Simulation summary

gas-phase TS for protolytic formation of Si(CH$_3$)$_3$(OCH$_2$CH$_3$) from SiCl(CH$_3$)$_3$ and CH$_3$CH$_2$OH with release of HCl, singlet path by ωB97X-D3(BJ) => distance between the Si and Cl atoms of the bond being broken 2.38 Å, order of the breaking silicon-chlorine bond from Mayer analysis 0.71, distance between the H and O atoms of the bond being broken 0.98 Å, order of the breaking hydrogen-oxygen bond from Mayer analysis 0.86, forming Si–O bond length 2.06 Å, Mayer bond order (MBO) of the Si–O bond being formed 0.48